[HSE] sapphire (alumina), Ge_Al-N_O, ground-state configuration in each charge state (remark: not checked against measurements): relaxation volume (charge 0) = 3.3 Å³, slope of the formation energy with tensile biaxial strain in the (001) plane (charge 0) = -94 meV/%, slope of the formation energy with tensile strain under uniaxial stress along [100] (charge 0, minimum over orientations) = -42 meV/%, slope of the formation energy with tensile strain under uniaxial stress along [100] (charge 0, maximum over orientations) = -22 meV/%